Simulation summary

Calculations on GaIn3N3As (space group P3m1) with HSE06 (remark: doubtful: it includes the strain energy of another functional's geometry) yield an enthalpy of formation of 0.06 eV atom⁻¹. Calculations on Mo2GaC (space group P-6m2) with PBEsol yield a ⟨v_F⟩ of 3.669 10⁵ m/s. Calculations on C13H10N4O5 (space group C2) (+1.5% biaxial strain in the (010) plane) with HISS yield a theoretical lowest direct band-gap energy E_dir of 3.494 eV. Calculations on Pt (space group R-3m) with LDA (VWN) yield a D(E) averaged from about 0.2 eV below to about 0.2 eV above E_F of 1.821 states/eV per atom and a ⟨v_F⟩ of 3.556 10⁵ m/s. With PBEsol, we obtain for Sr2CoAl (space group R3m) a compression modulus of 25 GPa. With PBEsol, we obtain for EuMnAlIn2 (space group P4/mmm) (remark: doubtful) a D(E) averaged from about 0.2 eV below to about 0.2 eV above E_F of 0.775 states/eV per atom. Calculations on NiAg4Al5 (space group P3m1) (under biaxial strain of -3% in the (0001) plane) with EAM (force field) (remark: doubtful: it relaxed to a cell whose proportions differ from the given one's by over 8%) yield an average volume per atom of 15.8 Å³ per atom. Calculations on MnNi5Fe2 (space group I4/mmm) (-3% biaxial strain parallel to (001), zero out-of-plane strain) with MACE-MPA-0 (machine-learned potential) yield an energy difference ΔE with respect to the unstrained lattice of 28.26 meV per atom and a mean in-plane stress (negative in compression) of -14.21 GPa. With r2SCAN, we obtain for TiNi2Zn (space group P4/mmm) a c13 of 141.5 GPa, a c33 of 213.7 GPa, a c44 of 77.37 GPa, a Poisson's ratio from the Hill-averaged bulk and shear moduli of 0.349, a v_L (polycrystal) of 5.628 km s⁻¹ and a S-wave velocity of the polycrystalline material of 2.707 km s⁻¹. Calculations on CsGdS2 (space group P63/mmc) with HSE06 (remark: doubtful: it includes the strain energy of another functional's geometry) yield an enthalpy of formation of -1.98 eV atom⁻¹. With PBEsol, we obtain for rock salt gallium telluride a D(E) averaged from about 0.2 eV below to about 0.2 eV above E_F of 0.397 states/eV per atom, a ⟨v_F⟩ of 11.52 10⁵ m/s, a shear modulus (VRH average) of 22.97 GPa, a Young's modulus (Voigt–Reuss–Hill average) of 60.64 GPa, a c11 of 106.8 GPa and a c12 of 30.96 GPa. With PBEsol, we obtain for Hg2Mg3S4Se (space group R3m) (using the Pb2Mg3S4Se cell parameters) (remark: doubtful: the gap is so narrow that the bands may be inverted) a directionally averaged hole effective mass (harmonic mean) of 0.172 m₀. With PBEsol, we obtain for Na3Ba3Sb2Bi (space group P-62m) (remark: doubtful: differences from other cells or methods may come from unequal k-meshes, smearings or other settings) a CBM effective mass of 0.18 m₀. Calculations on Ta2CrCu (space group P4/mmm) with HSE06 yield a theoretical band-gap energy of 0.00 eV. With LDA+U+SOC, we obtain for Cr2O (space group Pbcn) a D(E) averaged from about 0.4 eV below to about 0.4 eV above E_F of 0.962 states/eV per atom. Calculations on Ti4RuAu (space group P4/mmm) (+3.6% uniaxial strain along [001]) with MS-PBEl yield a D(E) averaged from about 0.2 eV below to about 0.2 eV above E_F of 0.549 states/eV per atom.